Computed values

With optB88-vdW//rev-vdW-DF2, we obtain for CH3C(CH3)NCCH2 adsorbed on Si-terminated NiSi2(111) (remark: the same calculation in rev-vdW-DF2 missed its lab check) a reaction energy to form it from the gases CH4, NH3 and H2 of 4.64 eV. Calculations on dissociative electron attachment to gas-phase Sc(SH)3 forming SH⁻ and Sc(SH)2 with B2GP-PLYP-D3(BJ)//ωB97X-D3(BJ) (remark: not checked against measurements) yield a thermochemical threshold at 0 K of 1.84 eV. Calculations on the gas-phase ion-pair formation e⁻ + GaCl3(PMe3) → GaCl2(PMe3)⁺ + Cl⁻ + e⁻ with r²SCAN-D4//ωB97X-D3(BJ) (remark: not checked against measurements) yield a thermochemical threshold at 0 K of 6.89 eV. Calculations on a Br dopant on an O site (Br_O) in bixbyite indium oxide (Ia-3) (charge +1, atom: In with 5 O at 2.06 to 2.22 Å and 1 Br at 2.57 Å, 2.6 Å from the defect) with r²SCAN ΔSCF (remark: such values missed their lab check, which had only other elements) yield an In 3d BE shift referenced to the same crystallographic site in the pristine host of 0.74 eV, an In 3d core-level binding energy shift relative to the average over In sites in the perfect crystal of 0.70 eV, an initial-state contribution to the In 3d core-level shift relative to the same site in the perfect crystal of 0.85 eV and a core-hole screening component of the indium 3d XPS chemical shift vs. the same crystallographic site in the defect-free crystal of -0.11 eV. With rev-vdW-DF2, we obtain for the reaction Ru(cymene)(chd)* → Ru(cyclo[CH2CHCHCHCHCH])(cymene)* + H* on Ru(0001) precovered with 0.6 cymene per nm² (1.59 nm² cell, chd: 1,3-cyclohexadiene, cymene: p-cymene) a C-H separation at the saddle point for the dissociating bond of 1.57 angstrom, an imaginary frequency of the transition state (magnitude, rigid slab) of 856 cm^-1, a net QTAIM charge on the adsorbate in the transition state of -0.15 e and a ΔE_ZPE‡ for the forward reaction of -0.10 eV. With LAK on r²SCAN geometries, we obtain for an In atom (bonded to 6 O; 3.53 Å from the defect) at an O vacancy holding one H (charge +1; as H on metal; the missing O was bonded to 1 In, 1 Ga and 2 Zn; nearest metals Ga at 1.9 Å, Zn at 2.4 Å, Zn at 2.5 Å, In at 2.8 Å and Ga at 3.3 Å) in InGaZnO4 (amorphous, quench rate = 270 K/ps) (remark: such values missed their lab check, which had only other elements; a learned potential made the glass) a ¹¹⁵In nuclear quadrupole coupling constant (C_Q) of 180 MHz. Calculations on the gas-phase dissociative ionization e⁻ + PH(tBu) → P(tBu) + H⁺ + 2 e⁻ with CCSD(T)//ωB97X-D3(BJ) (remark: not checked against measurements) yield a thermochemical threshold at 0 K of 16.81 eV. Calculations on Si solute at the bcc Mo Σ5 (001) twist grain boundary (one solute atom per 0.99 nm²) with DFT-PBEsol (remark: only its sign in r2SCAN was checked against measurements) yield a change in ideal work of separation per segregant atom, Rice-Wang thermodynamic model, segregant remaining at its as-fractured site (negative if embrittling) of -0.38 eV. With CCSD(T)//PBE0-D3(BJ), we obtain for the gas-phase reaction Nb(NtBu)(OH)3 → Nb(NtBu)(OH)2 + OH (remark: not checked against measurements) a ΔH_diss(298 K) of the bond of 489.5 kJ/mol. Calculations on Cl_i migration in orthorhombic disilicon dinitride oxide (Cmc2_1) (path: the lowest for long-range travel along one line, charge -1) with DFT-HSE06 (remark: not checked against measurements) yield a lowest principal value of the elastic dipole difference, saddle point minus orientation-averaged ground state (positive = expansive) of -4.9 eV, a ΔP2 (ΔP1 ≤ ΔP2 ≤ ΔP3), principal values of the saddle-point elastic dipole minus the orientation-averaged ground-state dipole, positive = expansive of 3.0 eV and a largest principal value of the saddle-point elastic dipole tensor relative to the orientationally averaged ground-state dipole tensor (positive for lattice expansion) of 6.1 eV. With transition-state theory on ωB97M-V//r²SCAN+rVV10, we obtain for the reaction [C11H19O2]* + Mo(CO)6 → [C11H19O2]Mo(CO)5* + CO at a full inhibitor layer of 2,2,6,6-tetramethyl-3,5-heptanedione (enol) (bound by Hthd + OH* → C11H19O2* + H2O; 1.4 per nm²) on non-crystalline SiO2 with 4.1 surface OH groups per square nanometer (1.45 nm² cell, gas at 10 Pa) (remark: not checked against measurements; an unconfirmed saddle; one patch of a glass that a learned potential made; the reference layer relaxed to a lower form; the slab has a lower form; with estimated vibrations) a log₁₀ of the net reaction rate per surface site (s⁻¹) at 150 °C, side reactions ignored of -17.9, a log₁₀ of the net reaction rate per surface site (s⁻¹) at 250 °C, side reactions ignored of -14.5 and a log₁₀ of the net reaction rate per surface site (s⁻¹) at 350 °C, side reactions ignored of -12.3. With HSE06-D3(BJ)//r²SCAN+rVV10, we obtain for the reaction [C4H10N]H* + RuO4 → [C4H10N]ORuO2(OH)* at a full inhibitor layer of butylamine (bound by BuNH2 → C4H11N*; 1.7 per nm²), less one molecule per cell, on amorphous Si3N4 with 4.3 NH2 and 4.3 NH per nm² (1.16 nm² cell) (remark: not checked against measurements; a higher saddle may lie on the way; a lower path may exist; an unconfirmed saddle; its edge-sharing tetrahedra may be unusually reactive; one patch of a glass that a learned potential made; the adsorbed precursor is ionized, so this holds only at about one per cell; the slab has a lower form) an activation barrier from the adsorbed state of 0.86 eV. Calculations on the dissociation of adsorbed CH2CNHCH2 into adsorbed CH2CNHCH and H on Co(0001) with RPBE//rev-vdW-DF2 yield an energy barrier for the surface reaction from the adsorbed initial state of 0.47 eV. With harmonic transition-state theory on optB88-vdW//rev-vdW-DF2, we obtain for the dissociation of adsorbed CH3C(CH)NC into adsorbed CH3C(C)NC and H on Ni(111) (remark: the same calculation in rev-vdW-DF2 missed its lab check on barriers) a lg(k_fwd/s⁻¹) at 200 °C of 9.6, a lg(k_fwd/s⁻¹) at 300 °C of 10.2, a lg(k_fwd/s⁻¹) at 400 °C of 10.6 and a log10 of the reverse rate constant in s⁻¹ at 300 °C, per site at unit coverages of 7.8. Calculations on the model's 62 O atoms bonded to four Hf in the monoclinic HfO2(001) in a stack of HfO2 (monoclinic, (001) orientation) between TiN(111) electrode layers with PBEsol on r²SCAN geometries (remark: atoms' shifts narrowly missed their lab check; one small model of the interface; the shift's zero is unsure by a few tenths of an eV) yield a mean initial-state O 1s chemical shift referenced to the average binding energy in monoclinic HfO2(001) between 3 and 5.5 Å from the metal of 0.18 eV, a minimum initial-state (IS) core-level shift ΔEIS of O 1s, with the mean binding energy 3 to 5.5 Å away from the metal in monoclinic HfO2(001) taken as zero of -0.20 eV and an O 1s initial-state CLS, maximum (ref. mean line in m-HfO2(001), 3–5.5 Å from metal) of 0.65 eV. Calculations on Se-site H in free-standing 2H-WSe2 single layer with r²SCAN+rVV10 yield a thermodynamically stable charge state with the Fermi level at mid-gap of 0.00 e.